Computed values

formula, space group, system, theory, vacuum work function [eV]
Mn6Ga5Al, Cmmm, "(010) face, film 5.7 angstroms in thickness", DFT (PBEsol), 4.62
AuO, P21/c, "(110) face, film 14.0 angstroms in thickness", WC, 6.20